Computed values

r2SCAN+U predicts that tetragonal Ba2CuO6Tl2 has a nearest neighbours (Cu–O) of 1.94 Å, a nearest neighbours (Tl–O) of 1.98 Å and a nearest neighbours (Ba–O) of 2.71 Å.

r2SCAN+rVV10 predicts that Bi2AlS4Cl in C2/m has a nearest neighbours (Al–S) of 2.39 Å, a nearest neighbours (Bi–S) of 2.65 Å and a nearest neighbours (Bi–Cl) of 3.05 Å.

r2SCAN+rVV10 gives Ca2K3PaTe6 in No. 12 a nearest neighbours (Pa–Te) of 3.02 Å, a nearest neighbours (Ca–Te) of 3.18 Å and a nearest neighbours (K–Te) of 3.45 Å.

r2SCAN meta-GGA predicts that AlHf2Zn2 in No. 65 has a nearest neighbours (Zn–Zn) of 2.50 Å, a nearest neighbours (Zn–Al) of 2.63 Å and a nearest neighbours (Hf–Zn) of 2.84 Å.

r2SCAN+rVV10 gives C14H12AgN3O5 in P-1 a nearest neighbours (C–H) of 1.08 Å, a nearest neighbours (O–N) of 1.24 Å, a nearest neighbours (C–N) of 1.32 Å, a nearest neighbours (C–O) of 1.34 Å, a nearest neighbours (C–C) of 1.36 Å and a nearest neighbours (Ag–O) of 2.19 Å.

r2SCAN+rVV10 predicts that Bi2SeCl in R-3m has a nearest neighbours (Bi–Se) of 2.85 Å, a nearest neighbours (Bi–Cl) of 2.95 Å and a nearest neighbours (Bi–Bi) of 3.00 Å.

r2SCAN meta-GGA gives Li5AlO4 in Pmmn a nearest neighbours (Al–O) of 1.76 Å and a nearest neighbours (Li–O) of 1.92 Å.

r2SCAN+rVV10 gives AgTiTe3 in P21/m a nearest neighbours (Ag–Te) of 2.74 Å and a nearest neighbours (Ti–Te) of 2.74 Å.